Compound & Symmetry & Case & Method & Result \\
\hline
cubic Cr2GeS4 & Fd-3m & (111) surface plane, top layer half a layer of Cr, then Ge & r2SCAN meta-GGA & outward relaxation of surface Cr atoms relative to the slab center -0.67 angstrom \\
MoSi2-type Ti2Zn & - & (101) surface plane, top layer Ti, then Zn & r2SCAN meta-GGA & outward relaxation of surface Ti atoms relative to the slab center -0.21 angstrom \\
orthorhombic potassium tetrafluorocuprate(II) (K2CuF4) & Cmce & (110) surface plane, top layer F, then KF & r2SCAN meta-GGA & outward relaxation of surface F atoms relative to the slab center -0.20 angstrom \\
Pb2ZrTiO6 & Cm & (010) surface, ending in half a plane of O over Pb2ZrTiO2 & r2SCAN meta-GGA & outward relaxation of surface O atoms relative to the slab center -0.48 angstrom \\
trigonal Pt2In3 & P-3m1 & (01-11) surface plane, top layer In, then Pt & r2SCAN meta-GGA & outward relaxation of surface In atoms relative to the slab center -0.23 angstrom \\
rhombohedral magnesium hafnate (MgHfO3) & R-3 & (10-14) surface plane, top layer half a layer of O, then 2 O and MgHf & r2SCAN meta-GGA & outward relaxation of surface O atoms relative to the slab center -0.06 angstrom \\
wolframite-type manganese(II) molybdate & P2/c & (001) surface plane, top layer O, then O & r²SCAN+U & outward relaxation of surface O atoms relative to the slab center -0.22 angstrom \\
monoclinic Cd3O2S & Cc & (010) surface plane, top layer CdO, then S & r2SCAN meta-GGA & outward relaxation of surface O atoms relative to the slab center -0.14 angstrom; outward relaxation of surface Cd atoms relative to the slab center -0.36 angstrom \\
orthorhombic ScWO4 & Cmmm & (010) surface plane, top layer O, then ScWO2 & r²SCAN+U & outward relaxation of surface O atoms relative to the slab center 0.00 angstrom \\
hexagonal SrLaGa4 & P6/mmm & (0001) surface plane, top layer half a layer of Sr, then 2 Ga & r2SCAN meta-GGA & outward relaxation of surface Sr atoms relative to the slab center -0.38 angstrom \\
tetragonal BaAl2Si2 & I4/mmm & (101) surface plane, top layer half a layer of Ba, then Al & r2SCAN meta-GGA & outward relaxation of surface Ba atoms relative to the slab center -0.34 angstrom \\
orthorhombic Ti2B3 & Cmcm & (110) surface plane, top layer Ti, then Ti and B & r2SCAN meta-GGA & outward relaxation of surface Ti atoms relative to the slab center -0.16 angstrom \\
MgZnTeSe & R3m & (11-20) surface, ending in MgZnTeSe over MgZnTeSe & r²SCAN+rVV10 & outward relaxation of surface Te atoms relative to the slab center 0.27 angstrom; outward relaxation of surface Zn atoms relative to the slab center -0.48 angstrom; outward relaxation of surface Se atoms relative to the slab center 0.06 angstrom; outward relaxation of surface Mg atoms relative to the slab center -0.52 angstrom \\
tetragonal FeCoGa & I4mm & (110) surface plane, top layer FeCoGa, then FeCoGa & r2SCAN meta-GGA & outward relaxation of surface Fe atoms relative to the slab center -0.04 angstrom; outward relaxation of surface Co atoms relative to the slab center -0.05 angstrom; outward relaxation of surface Ga atoms relative to the slab center 0.25 angstrom \\
orthorhombic DyRu2SiC & Cmcm & (001) surface plane, top layer half a layer of DySi, then Ru & r2SCAN meta-GGA & outward relaxation of surface Dy atoms relative to the slab center -0.29 angstrom; outward relaxation of surface Si atoms relative to the slab center -0.27 angstrom \\
Sb & Pm-3m & (100) surface, ending in Sb over Sb & r²SCAN+rVV10 & outward relaxation of surface Sb atoms relative to the slab center -0.06 angstrom \\
monoclinic Ca3Ga2P4 & C2/c & (110) surface plane, top layer P, then Ga & r2SCAN meta-GGA & outward relaxation of surface P atoms relative to the slab center 0.15 angstrom \\
Gd3CuSiS7 & P63 & (11-20) surface, ending in Gd (out of GdS) over Gd, S (out of GdS) and S & r2SCAN meta-GGA & outward relaxation of surface Gd atoms relative to the slab center -0.60 angstrom \\
Ba4B2ON4 & Cmce & (310) surface, ending in N over Ba & r2SCAN meta-GGA & outward relaxation of surface N atoms relative to the slab center -1.17 angstrom \\
Ba3CaSi2 & Ibam & (011) surface, ending in Si over Ba & r2SCAN meta-GGA & outward relaxation of surface Si atoms relative to the slab center -0.48 angstrom \\
gersdorffite-P213 (nickel arsenide sulfide) & - & (100) surface plane, top layer AsS, then 2 Ni & r2SCAN meta-GGA & outward relaxation of surface S atoms relative to the slab center 0.00 angstrom; outward relaxation of surface As atoms relative to the slab center 0.04 angstrom \\
anti-K2NiF4-type Sr4P2O & - & (101) surface plane, top layer half a layer of SrO, then Sr & r²SCAN+rVV10 & outward relaxation of surface Sr atoms relative to the slab center 0.02 angstrom; outward relaxation of surface O atoms relative to the slab center -0.08 angstrom \\
orthorhombic Pb6O4(BO3)(NO3) & Pmmn & (001) surface plane, top layer 2 O, then N & r²SCAN+rVV10 & outward relaxation of surface O atoms relative to the slab center -0.30 angstrom \\
orthorhombic VPd2 & Immm & (011) surface plane, top layer Pd, then V & r2SCAN meta-GGA & outward relaxation of surface Pd atoms relative to the slab center 0.00 angstrom \\
orthorhombic NbCoSi & Pnma & (210) surface plane, top layer Si, then Nb & r2SCAN meta-GGA & outward relaxation of surface Si atoms relative to the slab center 0.04 angstrom \\
monoclinic CoGeS & P21/c & (001) surface plane, top layer Ge, then S & r2SCAN meta-GGA & outward relaxation of surface Ge atoms relative to the slab center -0.40 angstrom \\
orthorhombic tetrabromophosphonium tribromide (PBr7) & Pnma & (111) surface plane, top layer Br, then Br and 2 Br & r²SCAN+rVV10 & outward relaxation of surface Br atoms relative to the slab center 0.00 angstrom \\
rhombohedral Rb3Sc2Cl9 & R-3c & (11-20) surface plane, top layer Rb2Cl2, then RbCl & r²SCAN+rVV10 & outward relaxation of surface Cl atoms relative to the slab center -0.01 angstrom; outward relaxation of surface Rb atoms relative to the slab center -0.36 angstrom \\
MnFeCuGe2 & Pmma & (001) surface, ending in half a plane of Cu over Fe & r2SCAN meta-GGA & outward relaxation of surface Cu atoms relative to the slab center -0.64 angstrom \\
trigonal La2CF2 & P-3m1 & (01-12) surface plane, top layer LaF, then C & r2SCAN meta-GGA & outward relaxation of surface F atoms relative to the slab center 0.06 angstrom; outward relaxation of surface La atoms relative to the slab center -0.12 angstrom \\
orthorhombic Zr3IrS & Cmcm & (001) surface plane, top layer half a layer of S, then Zr & r2SCAN meta-GGA & outward relaxation of surface S atoms relative to the slab center 0.16 angstrom \\
HfZr5N3 & Cmmm & (110) surface, ending in half a plane of N over Hf & r2SCAN meta-GGA & outward relaxation of surface N atoms relative to the slab center -0.58 angstrom \\